DFT results

[effective-mass theory with HSE06 parameters and dopant level] +0.6%-strained Si with Al concentration 4×10¹³ cm⁻³: binding energy (BE) = 39.9 meV